Computed values

## InGa2P2Sb [Imm2], under uniaxial strain of -1.5% in the [010] direction
HSE results
longest Ga bond length in the first coordination shell: 2.589 Å
average transverse strain: 0.359 %

## In5GaAs3PSb2 [P1], -2.4% biaxial strain in the (010) plane
r²SCAN results
longest Ga bond length in the first coordination shell: 2.490 Å
strain component in the direction normal to (010): 2.426 %

## GaAlNAs [P2221]
r²SCAN results
longest Ga bond length in the first coordination shell: 2.098 Å